r2SCAN run on ordered Ta0.5Nb0.5Co3 (Fm-3m, no. 225), (110) biaxial strain, ε∥ = +3%, ε⊥ = 0 finished: electron-phonon mass enhancement parameter λ = 0.195, electronic mean free path at T = 300 K = 10.92 nm